DFT (r2SCAN) run on Ge, Be substitutional, charge state -2 finished: distance from Be to Ge (the 4 nearest Ge) = 2.25 Å, stretching force constant between Be and Ge (the 4 nearest Ge) = 5.3 eV/Å²